Simulation summary

Calculations on Y5SbBi4 (I4/m) with MACE-MPA-0 (machine-learned potential) yield a volume of 32 Å³/atom.